First-principles data

X2-Sc2SiO5 by HSE → computed E_gap 6.4 eV
BaY4AcO8 in Pmn2_1, no. 31 by r²SCAN → magnetic moment 0.0 μ_B/atom
AsO2 in Pna21 by r²SCAN+rVV10 → magnetic moment 0.0 μ_B/atom
Cs2NaYH3F3 in P4/mmm, no. 123 by r²SCAN → magnetic moment 0.0 μ_B/atom
AgCu3Ti4O12 in Im-3, no. 204 by r²SCAN → density ρ 5.64 g/cm³, energy relative to competing phases 50 meV per atom, cohesive energy E_c 5.57 eV per atom, density of states at the Fermi energy 0.13 per eV per atom
ordered ZnTe0.5Se0.5 in I-42d, no. 122 by HSE → volume 26 Å^3/atom
Sc2GeTe in R-3m, (10-14) surface by r²SCAN → workfunction 4.2 eV
Mg8Sn3Se14 in P2/c, no. 13 by r²SCAN+rVV10 → ΔH_f -1.1 eV per atom